First-principles data

LDA run on B1 magnesium selenide finished: effective mass of electrons = 0.28 m₀